Simulation summary

orthorhombic PbBi2RuO6 (Pmm2), at 12 GPa | optB86b-vdW | density of states within about 0.2 eV of the Fermi level 0.323 states/eV per atom
hexagonal MoWN2 (P-6m2), +2.4% biaxial strain in the (10-10) plane, other dimensions held | GGA-PBEsol | density of states within about 0.2 eV of the Fermi level 0.568 states/eV per atom | mean in-plane stress, positive in tension 19.65 GPa
rhombohedral NbTaC2 (R3m) | rev-vdW-DF2 | density of states within about 0.2 eV of the Fermi level 0.420 states/eV per atom | mean Fermi velocity 5.438 10⁵ m/s
orthorhombic TaRuRhCo (Pmmm), -3% uniaxial strain along [010] | GGA-PBE | density of states within about 0.2 eV of the Fermi level 0.860 states/eV per atom | mean Fermi velocity 3.978 10⁵ m/s
rhombohedral HfTaCSi (R3m), +2.4% biaxial strain in the (0001) plane, other dimensions held | GGA-PBE | density of states within about 0.2 eV of the Fermi level 0.703 states/eV per atom | mean Fermi velocity 3.704 10⁵ m/s | energy relative to the unstrained cell 18.74 meV/atom | mean in-plane stress, positive in tension 8.071 GPa
trigonal CdHgAsCl (P3m1) | AM05 | density of states within about 0.2 eV of the Fermi level 0.164 states/eV per atom | mean Fermi velocity 3.246 10⁵ m/s
PbHgTe2 (R-3m), at 4 GPa | optB88-vdW | density of states within about 0.2 eV of the Fermi level 0.355 states/eV per atom | mean Fermi velocity 7.159 10⁵ m/s
TaMoSe4 (P-6m2), -0.8% uniaxial strain along [11-20] | GGA-PBEsol | density of states within about 0.2 eV of the Fermi level 0.423 states/eV per atom
hexagonal CdSnTeSe (P-6m2), on the lattice of CdGeTeSe | TPSS (remark: doubtful) | density of states within about 0.2 eV of the Fermi level 0.082 states/eV per atom
rhombohedral Pb2CGe (R3m) | WC | density of states within about 0.2 eV of the Fermi level 0.261 states/eV per atom | mean Fermi velocity 5.628 10⁵ m/s | shear modulus (Hill average) 20.00 GPa | Young's modulus (Hill average) 53.32 GPa | elastic constant C11 79.72 GPa | elastic constant C12 40.51 GPa
Ni3S2 (R32), +3.6% biaxial strain in the (11-20) plane | DFT-LDA | density of states within about 0.2 eV of the Fermi level 0.402 states/eV per atom | energy relative to the unstrained cell 23.80 meV/atom | mean in-plane stress, positive in tension 8.012 GPa
K2FeCoSe4 (C2), +2.4% biaxial strain in the (001) plane, other dimensions held | GGA-PBE | density of states within about 0.2 eV of the Fermi level 0.495 states/eV per atom | spin polarisation near the Fermi level 83.38 % | largest spin moment on one atom 2.804 μB | energy relative to the unstrained cell 2.952 meV/atom | mean in-plane stress, positive in tension 0.727 GPa
rhombohedral NaInH4 (R-3m) | PBEsol+D3(BJ) | density of states within about 0.2 eV of the Fermi level 0.111 states/eV per atom
tetragonal Mn4AuZn3 (P4/mmm), -0.5% uniaxial strain along [100] | GGA-PBE | density of states within about 0.2 eV of the Fermi level 0.610 states/eV per atom | spin polarisation near the Fermi level -33.92 % | largest spin moment on one atom 3.631 μB | energy relative to the unstrained cell 0.045 meV/atom | uniaxial stress, positive in tension -0.115 GPa
monoclinic RhCu2Al6 (C2/m), at 15 GPa | GGA-PBE (remark: doubtful) | density of states within about 0.2 eV of the Fermi level 0.256 states/eV per atom
rhombohedral HfTi2V2N5 (R-3m), +1.6% uniaxial strain along [0001] | r²SCAN | density of states within about 0.2 eV of the Fermi level 0.494 states/eV per atom | energy relative to the unstrained cell 2.718 meV/atom | uniaxial stress, positive in tension 5.721 GPa
rhombohedral CoCu (R-3m) | DFT-LDA | density of states within about 0.2 eV of the Fermi level 1.107 states/eV per atom | mean Fermi velocity 3.090 10⁵ m/s | spin polarisation near the Fermi level -62.30 % | largest spin moment on one atom 1.407 μB
hexagonal VSiC2 (P63mc), -0.75% uniaxial strain along [1-100] | r2SCAN+rVV10 | density of states within about 0.2 eV of the Fermi level 0.463 states/eV per atom
rhombohedral V2CSi (R-3m), +2.25% biaxial strain in the (0001) plane | PW91 (remark: doubtful: the average over energy may be far from the value at the Fermi level itself, and can even change the other way) | density of states within about 0.2 eV of the Fermi level 1.035 states/eV per atom
trigonal AgInB2C2 (P-3m1), at 3 GPa | r²SCAN | density of states within about 0.2 eV of the Fermi level 0.175 states/eV per atom
AgCrSeTe (R3m) | DFT-LDA | density of states within about 0.2 eV of the Fermi level 0.444 states/eV per atom | mean Fermi velocity 3.550 10⁵ m/s | spin polarisation near the Fermi level 98.57 % | largest spin moment on one atom 2.835 μB
monoclinic MoP2 (C2/m), -2% uniaxial strain along [010] | DFT-LDA | density of states within about 0.2 eV of the Fermi level 0.204 states/eV per atom | energy relative to the unstrained cell 5.784 meV/atom | uniaxial stress, positive in tension -6.600 GPa
InGaSbCl (P3m1), at 3 GPa | LDA+SOC | density of states within about 0.2 eV of the Fermi level 0.353 states/eV per atom
orthorhombic Ba3Al2In2 (Immm) | r²SCAN | density of states within about 0.2 eV of the Fermi level 0.945 states/eV per atom